Calculated properties

With revPBE, we obtain for cubic perovskite lead(II) zirconate (relaxed from Pmmm) a relative energy vs. the Pm-3m polymorph of 0.00 meV atom⁻¹.